| formula | theory | remark | nearest-neighbor W distance at the saddle point of the minimum-barrier hop [Å] | vertical distance above the clean surface's outermost atom at the saddle of the minimum-barrier hop [Å] | Bader charge at the saddle point for the most favorable hop [e] | magnitude of the adatom's Hirshfeld spin moment at the transition state of the lowest-barrier hop [Bohr magnetons] |
|---|---|---|---|---|---|---|
| isolated Cu adatom on W(110) whose top layer contains Pb at a fraction of 1/4 | r2SCAN+rVV10 | the added element's arrangement is assumed | 2.38 | 1.51 | -0.12 | 0.00 |